Simulation summary

[r²SCAN+rVV10] Tl2AgSbBr6 (No. 14): absolute value of the nuclear quadrupole coupling constant of antimony = 11.6 MHz, highest pure quadrupole resonance frequency of antimony = 3.42 MHz
[r²SCAN+rVV10] ordered Mg0.5Zn0.5Se (No. 31): K/G = 2.65, longitudinal elastic wave velocity (v_l) = 4.54 km/s, v_t = 2.28 km/s, average sound velocity = 2.55 km/s, Θ_D = 263 K, κ_min = 0.61 W/m-K
[DFT (r2SCAN)] Y4Rh3 (No. 166): modulus of rigidity (G) = 33.3 GPa, Young's modulus (Y) = 88.9 GPa, Poisson's ratio = 0.34, theoretical density = 7.00 g/cm³, bulk modulus = 90.5 GPa, A_U = 1.9
[DFT (r2SCAN)] CsFeScS3 (No. 63): energy above the convex hull = 22 meV atom⁻¹, cohesive energy per atom = 4.58 eV per atom, theoretical density = 3.65 g/cm³